Computed values

Cd3Zn2S2Te3 (Cm)
functional: r2SCAN+D3(BJ)-ATM
theoretical widest gap near the Fermi level: 0.373 eV
theoretical gap between filled and empty levels: 0.373 eV

Mg2Zn5O7 (#8), V_O^0 (site 4 of 7), 28-atom host supercell, chemical potentials taken from the elemental phases
functional: DFT-LDA
remark: doubtful: it includes the strain energy of another functional's geometry
formation energy: 4.99 eV

Sr2AgGe2 (C2/m), neutral Ag vacancy, 30-atom cell
functional: DFT (PBEsol)
mean outward shift of the defect site's first shell of neighbours: 0.098 Å
largest shift of a host atom: 0.257 Å

ScGe(001) surface (#62), film 10.8 angstroms in thickness
functional: PET-MAD-S 1.6 (machine-learned potential)
surface energy: 1.65 J/m²

ordered ZnS0.25Te0.75 (#121)
functional: Stillinger-Weber (force field)
elastic constant C44: 34.95 GPa
Poisson's ratio (Hill average): 0.333
longitudinal speed of sound in a polycrystal: 4.626 km/s
transverse speed of sound in a polycrystal: 2.314 km/s
elastic Debye temperature: 260.6 K

tetragonal YNbO4 (#88), Te_Nb, substituted fraction x = 1/10
functional: MS0
net spin moment of the cell: 1 μB
largest spin moment on one atom: 0.156 μB

Sr2GeO4(010) surface (#70), film 7.8 angstroms in thickness
functional: DFT (PBEsol)
electron affinity: 2.90 eV

Cs6Pt3CP5 (#1), intermediate defect pair
functional: r2SCAN meta-GGA
lattice constant a: 9.298 Å
lattice constant b: 10.24 Å
lattice constant c: 10.27 Å
shortest distance between the two C atoms: 3.806 Å